formula, case, theory, remark, bond dissociation energy at 0 K [eV]
gas-phase dissociation BuPO3H2 → CH3CHCH2CH2P(O)(OH)2 + H, parent molecule: butylphosphonic acid, CCSD(T)//ωB97X-D3(BJ), not checked against measurements, 4.20
gas-phase dissociation P(tBu)Cl2 → P(tBu)Cl + Cl, -, CCSD(T)//ωB97X-D3(BJ), not checked against measurements, 3.45